Computed values

Calculations on ZnSiO3 [C2/m] with MACE-MPA-0 (machine-learned potential) yield a heat of formation of -2.18 eV atom⁻¹. In experiments on ZnSiO3 (phase not stated), the formation enthalpy is -294.6 kcal/mol (298 K). Calculations on NaLiCO3 [C2/m] with DFT (PBEsol) yield a mean bond length at the Na site for 6-fold coordination of 2.334 Å and a mean bond length at the Li site for 6-fold coordination of 2.357 Å. With PBE+D3(BJ), we obtain for a sheet of In6Se5S [Cm] (1 layer) a heat of formation of -0.43 eV atom⁻¹. With DFT (PBEsol), we obtain for the point defect Ag_{Al}^{0} (next to 2 Ag and 10 Al) in AgAl6 [C2/m] (28 atoms per supercell) a mean radial shift ⟨Δr⟩ of the defect's first neighbours (negative if inward) of 0.002 Å and a largest host-atom relaxation distance of 0.041 Å. Calculations on the (11-20) surface plane of HgZnSSe [R3m] (4.1 Å thick film) with DFT (PBE) yield a theoretical minimum direct energy gap of 1.721 eV. With DFT-LDA, we obtain for a freestanding sheet of Cd2AsPSe6 (remark: doubtful) an IP of 5.87 eV. Calculations on a freestanding sheet of InS [P6_3/mmc] (3L) with PBE+D3(BJ)+SOC yield an electron affinity of 4.83 eV. With PBE0@PBE, we obtain for the (100) surface of HfO2 [P42/nmc] (7.0 Å film) a theoretical VBM–CBM gap of 6.24 eV. Experiment gives bulk HfO2 (phase not stated) a band gap of 5.8 eV (approximate).